First-principles data

According to MACE-MPA-0+D3(BJ) (machine-learned potential), Y2LuLaO6 (Cm) (remark: doubtful: the cell and its end members may not have kept one structure) has an energy of mixing ΔE_mix (reference states: LaYO3 and LuYO3, both in space group C2/m) of 14.85 meV atom⁻¹.